formula & symmetry & method & R(450 nm) [%] & R(550 nm) [%] & R(633 nm) [%] & R(650 nm) [%] \\
\hline
BaLa4Te5 & C2/m & r2SCAN+rVV10 & 16 & 12 & 22 & 24 \\